crystal & system & theory & remark & trap energy ET − EV for the +1/0 transition, with respect to the a-InGaZnO4 valence band [eV] \\
\hline
O interstitial near the amorphous SiO2/amorphous InGaZnO4 interface & 2.9 Å into the amorphous InGaZnO4 from interface 2, bonded to 2 O + 1 Zn at charge +2, bonded to 1 In + 1 Si + 2 Zn at charge -2 & TASK & one site in one model; the glass itself may hold the carrier; its depth differs with its charge; the same calculation in HSE06 missed its lab check & 0.24 \\